Simulation summary

Task: estimate the r2SCAN result for Sm2Ru5Ga9 (I4/mmm).
Answer: electrons per atom (filled shells, Ga 4p) 2.0 and band centre from the Fermi level (filled shells, Ga 4p) -3.82 eV

Task: estimate the r2SCAN result for SrAg (Pnma).
Answer: elastic constant (C44) 19.1 GPa, elastic constant (C55) 12.5 GPa and elastic constant (C66) 17.6 GPa

Task: estimate the r²SCAN+rVV10 result for BaPtBi (P63/mmc).
Answer: nearest neighbours (Pt–Bi) 2.71 Å and nearest neighbours (Ba–Pt) 3.64 Å

Q: What does r²SCAN+rVV10 give for AcRbS₂ (R3̄m)?
A: The hole mass (in the ab plane) is 2.0 m_e and the hole mass (along c) is 5.0 m_e.

Task: estimate the r²SCAN+rVV10 shifted to the HSE06 gap result for Cl₆CsInSc (P312).
Answer: calculated onset above band gap 0.14 eV, onset of direct absorption at 10 per μm 1.09 eV, direct absorption at 589 nm 0.00 per μm and efficiency of an ideal solar cell 0.5 μm thick by direct absorption 5.6 %

Task: estimate the r2SCAN result for NbTa₁₄Ti (Cmmm).
Answer: absorption of a small sphere in water (400 to 700 nm) 19 μm²/μm³ and absorption of a small sphere in water (700 to 1350 nm) 3.4 μm²/μm³

Task: estimate the r2SCAN result for AsGaSc₂ (Cmcm).
Answer: states at the Fermi level 0.43 per eV per atom

Task: estimate the r2SCAN result for Al₄Cr (I4/m).
Answer: volume 15.0 Å³ per atom

Task: estimate the r2SCAN result for CoFe₉Mn₃ (P1).
Answer: volume 12.0 Å³ per atom

Q: What does r2SCAN give for FKO₂Te (P2₁/c)?
A: The nearest neighbours (Te–O) is 1.82 Å, the nearest neighbours (Te–F) is 2.10 Å, the nearest neighbours (K–F) is 2.56 Å and the nearest neighbours (K–O) is 2.62 Å.

Q: What does r2SCAN give for Mg2CoIn3 (P63/mmc)?
A: The states at the Fermi level is 0.40 per eV per atom.

Task: estimate the r²SCAN+rVV10 result for AsSbSr (Pm).
Answer: interband ε2 (0.5 eV) 7.4, interband ε2 (0.75 eV) 5.9, interband ε2 (1 eV) 6.5, interband ε2 (1.25 eV) 8.9, interband ε2 (1.5 eV) 15 and interband ε2 (2 eV) 14

Q: What does r2SCAN give for Ca2Au6Ge (Fm-3m)?
A: The nearest neighbours (Au–Ge) is 2.52 Å and the nearest neighbours (Ca–Au) is 3.23 Å.

Q: What does r²SCAN with spin–orbit coupling give for AuCTi₂V (P4/mmm)?
A: The orbital moments (spins along c, V) is -0.010 μB and the orbital moments (spins along b, V) is -0.031 μB.

Task: estimate the r2SCAN result for Li2TlF5 (Cmcm).
Answer: electrons per atom (filled shells, Tl 6s) 0.6, band centre from the valence band top (filled shells, Tl 6s) -4.68 eV, electrons per atom (filled shells, Tl 6p) 0.5, band centre from the valence band top (filled shells, Tl 6p) -2.53 eV, electrons per atom (filled shells, F 2p) 5.7 and band centre from the valence band top (filled shells, F 2p) -1.49 eV

Task: estimate the r2SCAN result for AgBa₂MgZn₂ (Ibam).
Answer: states at the Fermi level 0.71 per eV per atom

Task: estimate the r2SCAN result for Ba2MgZn3Al4 (P-4m2).
Answer: reflectance (450 nm) 54 %, reflectance (550 nm) 55 %, reflectance (633 nm) 58 % and reflectance (650 nm) 57 %

Q: What does r2SCAN give for InAlIrO6 (P-31c)?
A: The volume is 10.9 Å³ per atom.

Q: What does HSE06 give for CdNaSe (P1̄)?
A: The calculated least direct gap is 1.99 eV and the calculated band gap with spin-orbit coupling is 1.69 eV.

Task: estimate the r2SCAN result for AcAgO2 (P63/mmc).
Answer: nearest neighbours (Ag–O) 2.03 Å and nearest neighbours (Ac–O) 2.53 Å

Task: estimate the r²SCAN+rVV10 result for yttrium sesquitelluride (C2/m).
Answer: elastic constant (C11) 72.5 GPa, elastic constant (C12) 17.5 GPa, elastic constant (C13) 22.7 GPa, elastic constant (C22) 72.3 GPa, elastic constant (C23) 22.6 GPa and elastic constant (C33) 60.2 GPa

Task: estimate the r2SCAN result for AuCoZn₅ (P4/mmm).
Answer: plasma frequency 5.05 eV, rms Fermi velocity 6.34 ×10⁵ m/s, resistivity times mean free path 14.0 ×10⁻¹⁶ Ω m², lowest plasma frequency 3.47 eV, highest plasma frequency 5.68 eV and resistivity times mean free path along best axis 11.9 ×10⁻¹⁶ Ω m²

Task: estimate the r2SCAN result for YInSi (Cmcm).
Answer: volume 22.8 Å³ per atom

Q: What does r²SCAN+rVV10 shifted to the HSE06 gap give for AuRbS₂Zn (Cmme)?
A: The refractive index at 589 nm (along a) is 2.61, the refractive index at 589 nm (along b) is 2.25 and the refractive index at 589 nm (along c) is 2.47.

Q: What does r²SCAN with spin–orbit coupling give for GaCl3 (C2/m)?
A: The valence spin splitting is 0.00 meV, the valence spin splitting coefficient α is 0.00 eV Å, the conduction spin splitting is 0.00 meV and the conduction spin splitting coefficient α is 0.00 eV Å.

Task: estimate the r2SCAN result for RuV₃Zr₂ (P6₃/mmc).
Answer: electrons per atom (filled shells, Zr 4d) 3.1, band centre from the Fermi level (filled shells, Zr 4d) -1.52 eV, electrons per atom (filled shells, V 3d) 3.9, band centre from the Fermi level (filled shells, V 3d) -1.37 eV, electrons per atom (filled shells, Ru 4d) 7.3 and band centre from the Fermi level (filled shells, Ru 4d) -2.88 eV

Q: What does r²SCAN+rVV10 give for C9H13NO3 (P-1)?
A: The formation energy is -0.36 eV per atom.

Q: What does r²SCAN+rVV10 shifted to the HSE06 gap give for cesium tetrathiotungstate (Pnma)?
A: The refractive index at 589 nm (along a) is 2.30, the refractive index at 589 nm (along b) is 2.32 and the refractive index at 589 nm (along c) is 2.32.

Task: estimate the r2SCAN result for Pt₈Zn (I4/mmm).
Answer: mean Bader basin volume (Pt) 15.7 Å³ and mean Bader basin volume (Zn) 9.5 Å³

Task: estimate the r2SCAN result for BaH₂O₁₄P₄Si (P1̄).
Answer: elastic constant (C44) 20.4 GPa, elastic constant (C55) 45.3 GPa, elastic constant (C66) 41.4 GPa, elastic constant (C14) -8.6 GPa, elastic constant (C15) 16.1 GPa and elastic constant (C16) 0.8 GPa

Q: What does r2SCAN give for mercurous tungstate (C2/c)?
A: The calculated gap slope with log volume is 3.90 eV and the calculated least direct gap slope with log volume is 4.26 eV.

Q: What does r2SCAN give for Mg2HfPd8 (C2/m)?
A: The electrons per atom (filled shells, Hf 5d) is 2.6, the band centre from the Fermi level (filled shells, Hf 5d) is -3.36 eV, the electrons per atom (filled shells, Pd 4d) is 9.4 and the band centre from the Fermi level (filled shells, Pd 4d) is -2.92 eV.